Calculations on (CH3)(SiH3)NH on a Si–Ge dimer of Si(100) at −1% strain with CCSD(T) embedded in MP2 yield a binding energy of the undissociated molecule of 1.49 eV, an Ea (H transfer) of 0.779 eV, a binding energy of the dissociated state of 2.58 eV and an energy of the intact adsorbate relative to the dissociated state of 1.09 eV.
Calculations on Ge(100) with SiH3AsH2 adsorbed at a Ge–Ge surface dimer with PySCF (PBE0-D3) yield a binding energy of the undissociated molecule of 0.975 eV, an Ea (H transfer) of 0.434 eV, a binding energy of the dissociated state of 2.53 eV and an energy of the intact adsorbate relative to the dissociated state of 1.56 eV.
Calculations on strained Si(100) (ε = −2%) with (CH3)2AsH adsorbed at a Si–Ge surface dimer with Serenity (CCSD(T)-in-PBE projector embedding) yield a binding energy of the undissociated molecule of 1.44 eV, an Ea (H transfer) of 0.804 eV, a binding energy of the dissociated state of 2.78 eV and an energy of the intact adsorbate relative to the dissociated state of 1.33 eV.
Calculations on strained Si(100) (ε = +2%) with (CH3)2PH adsorbed at a Si–Ge surface dimer with PySCF (PBE-D3) yield a binding energy of the undissociated molecule of 1.69 eV, an Ea (H transfer) of 0.680 eV, a binding energy of the dissociated state of 2.25 eV and an energy of the intact adsorbate relative to the dissociated state of 0.559 eV.
With CCSD(T) embedded in MP2, we obtain for CH3SeH on a Ge–Ge dimer of Ge(100) at +1% strain a binding energy of the undissociated molecule of 0.817 eV, an Ea (H transfer) of 0.104 eV, a binding energy of the dissociated state of 2.47 eV and an energy of the intact adsorbate relative to the dissociated state of 1.66 eV.
Calculations on strained Ge(100) (ε = −1%) with AsH3 adsorbed at a Ge–Si surface dimer with PySCF (PBE0-D3) yield a binding energy of the undissociated molecule of 0.636 eV, an Ea (H transfer) of 0.347 eV, a binding energy of the dissociated state of 2.63 eV and an energy of the intact adsorbate relative to the dissociated state of 2.00 eV.